| compound | space group | functional | phonon free energy at 50 K [meV per atom] | phonon free energy at 100 K [meV per atom] | phonon free energy at 200 K [meV per atom] | phonon free energy at 298 K [meV per atom] | phonon free energy at 600 K [meV per atom] | phonon free energy at 1000 K [meV per atom] |
|---|---|---|---|---|---|---|---|---|
| Cu2ScGaO4 | P-3m1 | DFT-r2SCAN | 63 | 61 | 50 | 32 | -61 | -240 |
| Tl2Pt2O7 | Fd-3m | DFT-r2SCAN | 67 | 65 | 55 | 37 | -52 | -225 |
| lithium manganese(III) oxide | Pmmn, no. 59 | r2SCAN+U | 68 | 67 | 60 | 46 | -34 | -195 |
| Zr2Pt2InSb | I-42d | DFT-r2SCAN | 27 | 23 | 2 | -30 | -171 | -418 |
| slaked lime | C2/c, no. 15 | DFT-r2SCAN | 154 | 153 | 146 | 132 | 61 | -82 |
| palladseite (Pd$_{17}$Se$_{15}$) | - | DFT-r2SCAN | 27 | 22 | 0.0 | -33 | -178 | -430 |
| Ag$_{3}$Sb | Pmmn, no. 59 | DFT-r2SCAN | 13 | 4 | -30 | -76 | -262 | -570 |
| Tl2SnF6 | P-3m1 | DFT-r2SCAN | 37 | 30 | 6 | -28 | -173 | -424 |
| ordered Ba$_{0.5}$Sr$_{0.5}$Ga$_{2}$O$_{4}$ | Imm2, no. 44 | DFT-r2SCAN | 63 | 60 | 49 | 29 | -68 | -252 |
| WCo$_{7}$ | P$\bar{6}$m2, no. 187 | DFT-r2SCAN | 36 | 34 | 19 | -5 | -124 | -340 |
| CaCu5-type NdPt$_{5}$ | - | DFT-r2SCAN | 20 | 13 | -16 | -55 | -222 | -502 |
| SrNi$_{2}$(AsO$_{4}$)$_{2}$ | R$\bar{3}$, no. 148 | r2SCAN+U | 70 | 68 | 58 | 41 | -48 | -220 |
| lithium metasilicate | Cmc2$_{1}$, no. 36 | DFT-r2SCAN | 91 | 90 | 85 | 75 | 12 | -124 |
| rhombohedral europium oxyfluoride | - | DFT-r2SCAN | 49 | 48 | 36 | 16 | -86 | -279 |
| tricalcium silicate | P6$_{3}$mc, no. 186 | DFT-r2SCAN | 71 | 70 | 62 | 47 | -36 | -200 |
| Na$_{4}$MgGe$_{2}$Se$_{6}$ | C2, no. 5 | DFT-r2SCAN | 26 | 21 | -1 | -35 | -182 | -436 |
| CuZnCr$_{4}$S$_{8}$ | F$\bar{4}$3m, no. 216 | DFT-r2SCAN | 44 | 42 | 30 | 9 | -98 | -298 |
| AuAsO$_{3}$ | C2/m, no. 12 | DFT-r2SCAN | 71 | 69 | 59 | 42 | -45 | -215 |
| HfPd$_{5}$Si | P4/mmm, no. 123 | DFT-r2SCAN | 31 | 28 | 9 | -20 | -153 | -388 |
| manganese thiocyanate | C2/m, no. 12 | r2SCAN+rVV10 | 87 | 84 | 71 | 50 | -49 | -233 |
| Rb$_{2}$CaCd$_{2}$O$_{4}$ | C2/m, no. 12 | DFT-r2SCAN | 40 | 36 | 19 | -8 | -133 | -356 |
| tetragonal bismuth oxide bromide | - | r2SCAN+rVV10 | 35 | 30 | 8 | -23 | -162 | -404 |
| Ag$_{6}$MgF$_{8}$ | R$\bar{3}$, no. 148 | DFT-r2SCAN | 33 | 27 | 6 | -26 | -166 | -410 |
| Mn$_{5}$Ge$_{2}$ | Ibam, no. 72 | DFT-r2SCAN | 31 | 27 | 9 | -20 | -152 | -387 |
| Cs$_{2}$CeBr$_{4}$Cl$_{2}$ | C2/m, no. 12 | r2SCAN+rVV10 | 15 | 5 | -29 | -76 | -262 | -570 |
| ordered LiNbSe$_{0.5}$S$_{1.5}$ | P3m1, no. 156 | DFT-r2SCAN | 47 | 46 | 36 | 16 | -84 | -275 |
| sodium niobium oxide | Pna2$_{1}$, no. 33 | DFT-r2SCAN | 61 | 60 | 50 | 32 | -60 | -238 |
| SrVTeO6 | P312 | DFT-r2SCAN | 69 | 67 | 58 | 41 | -46 | -215 |
| SrGeWO$_{6}$ | P312, no. 149 | DFT-r2SCAN | 69 | 67 | 57 | 40 | -48 | -220 |
| UB$_{4}$O$_{8}$ | C2/c, no. 15 | r2SCAN+U | 117 | 117 | 112 | 104 | 52 | -64 |
| CaY$_{2}$O$_{4}$ | Fd$\bar{3}$m, no. 227 | DFT-r2SCAN | 57 | 56 | 47 | 30 | -61 | -238 |
| MgNiPdO$_{4}$ | Imma, no. 74 | r2SCAN+U | 72 | 71 | 65 | 52 | -23 | -177 |